According to ωB97M-V//ωB97X-D3(BJ), the product complex of the gas-phase ligand exchange SiF4 + Al(C2H5)3 → SiF3CH2CH3 + Al(C2H5)2F (singlet) (remark: not checked against measurements) has an enthalpy at 298 K relative to the separated reactants of -124.5 kJ/mol.
According to PW6B95-D3(BJ)//ωB97X-D3(BJ), the product complex for the gas-phase abstraction reaction TiBr4 + SiH3 → TiBr3 + SiH3Br (doublet) (remark: not checked against measurements) has an enthalpy at 298 K relative to the separated reactants of -136.0 kJ/mol.
According to PW6B95-D3(BJ)//ωB97X-D3(BJ), an intermediate complex in the gas-phase oxidative addition reaction of IrCl3 with H2 yielding IrH2Cl3 (triplet, with both the old and the new bonds) (remark: not checked against measurements; strong spin-orbit coupling is left out) has an enthalpy at 298 K relative to the separated reactants of -58.2 kJ/mol.
At the r²SCAN-D4//ωB97X-D3(BJ) level, the pre-reactive complex for gas-phase ligand exchange between MoCl5 and SiH(CH3)3 to form MoHCl4 and SiCl(CH3)3 (doublet) (remark: not checked against measurements) shows an enthalpy at 298 K relative to the separated reactants of -40.4 kJ/mol.
According to ωB97M-V//ωB97X-D3(BJ), the pre-reactive complex for gas-phase ligand exchange between In(CH3)3 and Al(CH3)2Cl to form In(CH3)2Cl and Al(CH3)3 (singlet) (remark: not checked against measurements) has an enthalpy at 298 K relative to the separated reactants of -62.4 kJ/mol.
At the PW6B95-D3(BJ)//ωB97X-D3(BJ) level, the reactant complex of the gas-phase abstraction RuCl2(CO)3 + H → RuCl(CO)3 + HCl (doublet) (remark: not checked against measurements) shows an enthalpy at 298 K relative to the separated reactants of -132.3 kJ/mol.
At the PBE0-D3(BJ)//ωB97X-D3(BJ) level, an intermediate of the gas-phase ligand exchange TaCl5 + Al(CH3)3 → Ta(CH3)Cl4 + Al(CH3)2Cl (singlet, with both the old and the new bonds) (remark: not checked against measurements) shows an enthalpy at 298 K relative to the separated reactants of -82.8 kJ/mol.
According to PW6B95-D3(BJ)//ωB97X-D3(BJ), the product complex of the gas-phase protolysis Co(tmeda)Cl2 + HI → Co(tmeda)ClI + HCl (quartet; tmeda: tetramethylethylenediamine) (remark: not checked against measurements) has an enthalpy at 298 K relative to the separated reactants of -47.5 kJ/mol.